DFT results

* Au2 Mg2 Sb1 (space group P4/mbm): r²SCAN R(450 nm) 75 %, R(550 nm) 75 %, R(633 nm) 76 %, R(650 nm) 75 %
* Cl4 Cu1 Na2 (space group C2/m): r2SCAN shifted to the HSE06 gap direct-transition absorption onset at α = 1 × 10⁴ cm⁻¹ 3.16 eV, calculated offset of the absorption onset above the band gap 0.15 eV, direct-transition absorption onset at α = 10 × 10⁴ cm⁻¹ 4.27 eV, direct absorption coefficient at 589 nm 0.00 per μm, ideal solar conversion efficiency of a 0.5 micron thick PV cell without phonon-assisted absorption 2.6 %
* Cs2UTe3 (space group C2/m): HSE06 calculated electronic band gap 1.8 eV
* Ca2CoPtN (space group P4/mmm): r²SCAN logarithmic volume derivative of the magnetic moment 0.77, hydrostatic bulk modulus 86.5 GPa
* Br2 I4 Rb2 Ti1 (space group C2/m): r2SCAN+rVV10 E above hull 22 meV per atom, cohesive energy 3.09 eV atom⁻¹, mass per unit volume 4.48 g/cm³, ΔHf (incl. SOC) -1.377 eV atom⁻¹
* B1 calcium polonide: r2SCAN+rVV10 energy separation between the two highest valence bands 0.00 eV
* zirconium pyroarsenate (space group P21/c): r²SCAN shear modulus μ 25.6 GPa, Young modulus 50.5 GPa, Poisson ratio -0.01, mass per unit volume 3.67 g/cm³, hydrostatic bulk modulus 15.2 GPa, universal anisotropy 2.2
* Ca1 Mg2 Rh2 (space group P4/mbm): r²SCAN plasma frequency 3.57 eV, square root of the mean-square Fermi velocity 5.60 ×10⁵ m/s, bulk resistivity × electron mean free path 22.7 ×10⁻¹⁶ Ω m², lowest plasma frequency ωp 2.94 eV, maximum plasma frequency 4.57 eV, ρ0λ along the best axis 13.5 ×10⁻¹⁶ Ω m²